HSEsol predicts that Li2PdSb [F-43m] has a calculated VBM–CBM gap of 0.0 eV.

HSE03+SOC gives CaYNi2As2 [P-3m1] a calculated VBM–CBM gap of 0.0 eV.

DD-PBE0 predicts that BaHfP2O8 [P-3m1] has a calculated VBM–CBM gap of 8.1 eV.

HSE06 gives La2FeZnO6 [R-3] (at 10 GPa) (remark: doubtful) a calculated VBM–CBM gap of 2.9 eV.

HSE06 predicts that Eu4PtPd [C2/m] has a calculated VBM–CBM gap of 0.0 eV.

vdW-DF3-opt2 gives Pt4CuAgGa2 [Cmmm] a calculated VBM–CBM gap of 0.0 eV.

HSE06 gives InGaAl2N4 [P-42m] a calculated VBM–CBM gap of 3.1 eV.

HSE06 predicts that Rb2MnI5Br [I4mm] has a calculated VBM–CBM gap of 0.0 eV.

PBEsol gives TaWPd6 [Cmmm] a calculated VBM–CBM gap of 0.0 eV.

HSE06 gives NiAgTe [F-43m] a calculated VBM–CBM gap of 0.0 eV.

SCAN gives In2GaAlP3Sb [Cm] a calculated VBM–CBM gap of 0.5 eV.

BEEF-vdW gives Tl2HfZrS4Cl2 [Pm] a calculated VBM–CBM gap of 1.5 eV.

HSE12s+SOC gives Pb3Sn2S5 [Immm] (remark: doubtful: the gap is so narrow that the bands may be crossed or inverted) a calculated VBM–CBM gap of 0.0 eV.

HSE06 predicts that Ca2IrGaN [P4/mmm] has a calculated VBM–CBM gap of 0.0 eV.

GW (G0W0 from r2SCAN) gives CaGaH5 [P21] a calculated VBM–CBM gap of 4.3 eV.

r2SCAN-L gives Nb2MoAu2 [I4/mmm] a calculated VBM–CBM gap of 0.0 eV.